PBEsol on HSE06 geometries predicts that a substitutional O impurity at the As site complexed with Ga on the As site in GaAs (charge 0, spin 1/2, about C1 symmetry, nucleus: As with 4 Ga at 2.44 to 2.60 Å, 3.8 Å from the atom with the most spin) has a ⁷⁵As nuclear quadrupole coupling constant of -15.8 MHz and a net spin within the atom's Voronoi cell of 0.024 electrons.